Compound	Case	Method	Remark	Thermodynamic transition level ε(0/-1) relative to the 4H-SiC valence band maximum [eV]	Thermodynamic transition level ε(-1/-2) relative to the 4H-SiC valence band maximum [eV]
C interstitial near the nitrided SiO₂/4H-SiC interface on the polar faces	2.2 Å into the amorphous SiO2 from interface 2, the C face, (000-1), of 4H-SiC against nitrided SiO2, bonded to 1 O + 1 Si at charge +2, bonded to 1 O + 2 Si at charge -2	TASK	one site in one model; a metastable level in HSE06; includes a wider rearrangement of the stack; its rebonding leaves an atom further out short of a bond; the defect moves or rebonds away from this site; not converged with the cell's size; the same calculation in HSE06 missed its lab check	2.96	2.86